Simulation summary

1. fcc Cu(111)/C (7.5 atoms/nm²)/fcc Cu(111) interface, layers listed bottom-up, with close-packed rows aligned and the two leads in twin orientation: r²SCAN (remark: an idealized interface; a lower structure may exist) net Bader charge per unit area of the C -3.7 e/nm²
2. the bcc Mo(110) / 7.5 C atoms per nm² / CsCl-type NiAl(110) junction, listed from the bottom up, matched at 9:6 surface cells, strained by up to 2.5%, each crystal's close-packed rows turned from the last one's by 16°: r²SCAN (remark: an idealized interface) net Bader charge per unit area of the C -11.5 e/nm²
3. the B20 CoSi(001) / 7.8 C atoms per nm² / B20 CoSi(001) junction, listed from the bottom up, close-packed rows parallel: r²SCAN (remark: an idealized interface; a lower structure may exist) net Bader charge per unit area of the C -4.2 e/nm²
4. fluorite-type CoSi2(111)/C (3.3 nm⁻²)/CoSi2(111) junction with both leads Si-terminated, written bottom/top, close-packed rows ∥, the two leads aligned with each other: r²SCAN (remark: an idealized interface; a lower structure may exist) net Bader charge per unit area of the C -6.8 e/nm²
5. the bcc W(110) / 12.3 C atoms per nm² / bcc W(110) junction, listed from the bottom up, close-packed rows parallel: r²SCAN (remark: an idealized interface) net Bader charge per unit area of the C -18.1 e/nm²
6. 6.9 C atoms per nm² between two hcp Ru(10-10) crystals, from bottom to top, no twist between close-packed directions: r²SCAN (remark: an idealized interface) net Bader charge per unit area of the C -5.8 e/nm²